First-principles data

With rev-vdW-DF2, we obtain for the reaction Mo(CH2CCH2)Cp(CO)2* → MoCp(CO)2* + CH2CCH2* on Mo(111) a Mo-C distance in the transition state (breaking bond) of 2.79 Å, a magnitude of the transition state's imaginary frequency (rigid slab) of 126 cm-1, a net Bader charge on the adsorbate in the transition state of -2.77 e and a zero-point correction to the forward barrier of -0.05 eV.